{"formula": "Ba-substituted perovskite SrTiO3 (4 Ba on Sr sites per 8 formula units)", "case": "one quasi-random cell, (110) film at 0% biaxial strain, space group Cc, pseudocubic axes a ≤ b, single domain at 0 K and fixed strain", "xc": "DFT (PBEsol)", "remark": "the same calculation in r2SCAN+rVV10 missed its lab check; functionals disagree over twofold along one direction; for one orientation of the dopants; the cell is polar, so this may be a frozen ferroelectric's response; omits the quantum motion that keeps real SrTiO3 non-polar", "lowest principal static k-value": 62.0, "intermediate principal static relative permittivity": 132, "maximum principal static relative permittivity": 133}